Computed values

When gamma-indium monoselenide [R3m] is calculated with HSE06+D3(BJ), the calculated maximum gap around the Fermi energy is 1.196 eV and the calculated energy gap between occupied and unoccupied states is 1.196 eV. When it is measured, the band gap is 1.32 eV (rhombohedral, indirect). We ran PBEsol on magnesium replacing zinc (site 1 of 2) in cadmium mercury zinc sulfide (Cd2Hg3Zn3S8) [P-4] (1 in 6) and found that its energy of substitution is -1.16 eV. We ran r2SCAN on antimony replacing nitrogen (site 6 of 8) in yttrium scandium nitride (YScN2) [Pmm2] (1 in 16) and found that its a-axis length is 4.800 Å, its lattice parameter b is 4.941 Å, its unit cell dimension c is 9.567 Å, its mean dopant–neighbour distance over the 6 closest atoms is 2.633 Å and its per-atom volume change ΔV/V0 is 8.024 %. When niobium replacing zirconium in ZrIn2Ga intermetallic [P4/mmm] (1 in 8) is calculated with HSE06, the near-Fermi-level density of states (DOS, window half-width ≈ 0.4 eV) is 0.353 states/eV per atom. When a neutral vacancy on the antimony sublattice (site 1 of 2) in PSSb2Sc4 [P2/m] (32-atom cell, from the pure elements) is calculated with PBEsol, the E_form is 2.31 eV. We ran HSE06 on niobium replacing tungsten (next to 6 V and 2 W) in V3W5 intermetallic [Im-3m] (1 in 20) and found that its energy of substitution is 0.33 eV. We ran r2SCAN on a (11-20) film of InAl2NAs2 (about 8 Å thick (on the ordered crystal's own axes), with P for the outermost As) and found that its calculated minimum direct energy gap is 1.216 eV. When neutral boron in an interstitial position in Hf2MoRu intermetallic [P4/mmm] (32-atom cell, from the pure elements) is calculated with N12 (remark: doubtful: it includes the strain energy of another functional's geometry), the E_form is -0.56 eV. When hafnium carbide (Hf6C5) [R-3m] is calculated with HSE06, the near-Fermi-level density of states (DOS, window half-width ≈ 0.4 eV) is 0.366 states/eV per atom. We ran r2SCAN on ThCr2Si2-type As2BaRu2 and found that its average volume per atom is 21.5 Å³ per atom. When indium replacing mercury in Ag2HgSSnTe3 [Cm] (1 in 4) is calculated with PBEsol, the calculated energy gap between occupied and unoccupied states is 0.000 eV. When HgMgS2Se2Zn2 [Cm] is calculated with HSE06, the calculated electronic band gap is 1.92 eV. When the (110) surface plane of TaRhAl2 intermetallic [P4/mmm] (4.1 Å film) is calculated with PBEsol+DMFT, the largest long-lived d-shell local moment in the paramagnetic state is 0.038 Bohr magnetons, the max. instantaneous d moment is 1.094 Bohr magnetons and the quasi-particle mass in units of the bare band mass is 1.040. We ran r2SCAN+D3(BJ) on a neutral aluminum self-interstitial in Al2Se3 (aluminum selenide) [P3m1] (45-atom cell) and found that its maximum displacement of a host atom from its unrelaxed position is 0.435 Å. We ran PBEsol on Cl3FK2V [Immm] (remark: not the ground state) and found that its average volume per atom is 22.6 Å³ per atom. We ran r2SCAN on Ti substituting for Nb in K2TaNbO6 [Cm] (1 in 4) (remark: doubtful: the moment doesn't fit the electron count, so bands are partly filled on this k-mesh) and found that its total magnetic moment per cell is 0.655 Bohr magnetons and its largest local spin magnetic moment μ_spin is 0.063 Bohr magnetons. We ran PBEsol on the (110) surface plane of Ru3RhAl4 intermetallic [P4/mmm] (4.2 Å film) and found that its E_surf is 2.62 J/m². We ran HSE12s on YTiVIr2 intermetallic [F222] and found that its near-Fermi-level density of states (DOS, window half-width ≈ 0.4 eV) is 0.552 states/eV per atom. We ran HSE06 on Ag2S2Se3Sr2Zr [C2/m] and found that its formation energy per atom is -1.42 eV/atom. We ran PET-OMat-S (machine-learned potential) on a neutral Ge vacancy (site 2 of 2) in Sr2AuGe3 [Fmmm] (24-atom cell, from the pure elements) and found that its E_form is 1.21 eV. When TiPtAuCu intermetallic [I-4m2] is calculated with r2SCAN+SOC, the near-Fermi-level density of states (DOS, window half-width ≈ 0.4 eV) is 0.667 states/eV per atom. We ran LDA on CV2 [P-3m1] and found that its near-Fermi-level density of states (DOS, window half-width ≈ 0.4 eV) is 0.650 states/eV per atom. We ran PBEsol on CGe3Si3Sn (010) [Amm2] (20.6 Å film) (remark: doubtful: the cells may differ in a second way, such as a distortion that only some of them made, so their differences needn't come from the stated change) and found that its near-Fermi-level density of states (DOS, window half-width ≈ 0.2 eV) is 0.265 states/eV per atom. When a two-dimensional (2D) nanosheet of tin tungsten molybdenum sulfide (Sn2WMo2S10) [Cm] (1 layer) is calculated with rVV10, the calculated electronic band gap is 0.45 eV. We ran r2SCAN on a two-dimensional (2D) nanosheet of Bi2GeS4 [R-3m] (1 layer) and found that its VBM depth below vacuum is 6.22 eV. When Cu6GaSn intermetallic [P-6m2] is calculated with r2SCAN, the calculated electronic band gap is 0.00 eV. We ran PBEsol on Pb3S3SeSn (11-20) [R3m] (8.4 Å film) and found that its E_surf is 0.32 J/m². When Nb5VNi2 intermetallic [P-4m2] is calculated with SOGGA, the calculated electronic band gap is 0.00 eV. We ran PBEsol on IrCo intermetallic [I41/amd] and found that its C12 is 229.8 GPa, its C13 is 219.2 GPa, its C33 is 542.1 GPa, its C44 is 229.4 GPa, its largest local spin magnetic moment μ_spin is 0.826 Bohr magnetons and its VRH Poisson's ratio is 0.251. When a neutral cadmium antisite on the zinc site (site 1 of 3) in cadmium mercury zinc selenide (Cd4HgZn3Se8) [Cm] (32-atom cell, from the pure elements) is calculated with r2SCAN, the E_form is 0.15 eV. When YbPb intermetallic [P4/mmm] is calculated with HISS, the calculated electronic band gap is 0.00 eV. When calcium magnesium sulfide (Ca4MgS5) [Immm] is calculated with SevenNet-0 (machine-learned potential), the formation energy per atom is -1.98 eV/atom.